Calculated properties

tetragonal ordered Hf$_{0.25}$Zr$_{0.25}$Ti$_{0.5}$O$_{2}$ (P422, No. 89)
functional: r²SCAN
remark: doubtful: the cell and its end members may not have kept one structure
alloy formation enthalpy from the P4/nbm parent compounds HfTiO$_{4}$ and ZrTiO$_{4}$: 0.441 meV per atom